First-principles data

Within DFT-r2SCAN, ScInWO6 (P-31c) is found to have a magnitude of e²qQ/h at the O site of 2.86 MHz and a highest O NQR frequency of 0.823 MHz.

BaMn2(PO4)2 (R-3) was studied in r2SCAN+U, where its magnitude of e²qQ/h at the Mn site equals 7.47 MHz, its highest Mn NQR frequency equals 2.24 MHz, its EFG tensor eigenvalue Vzz for P equals -2.91 ×10²¹ V/m² and its EFG asymmetry parameter η at the P site equals 0.00.

Within r2SCAN+rVV10, Rb2KLaBr6 (P21/c) is found to have a magnitude of e²qQ/h at the K site of 0.894 MHz, a highest K NQR frequency of 0.457 MHz, an EFG tensor eigenvalue Vzz for La of 1.34 ×10²¹ V/m², an EFG asymmetry parameter η at the La site of 0.86, a magnitude of e²qQ/h at the La site of 6.65 MHz and a highest La NQR frequency of 1.31 MHz.

Within r2SCAN+rVV10, C6H16Cl2CuN8O2S2 (P2_1/c) is found to have a magnitude of e²qQ/h at the O site of 7.90 MHz, a highest O NQR frequency of 2.15 MHz, an EFG tensor eigenvalue Vzz for S of 20.6 ×10²¹ V/m², an EFG asymmetry parameter η at the S site of 0.27, a magnitude of e²qQ/h at the S site of 34.6 MHz and a highest S NQR frequency of 17.5 MHz.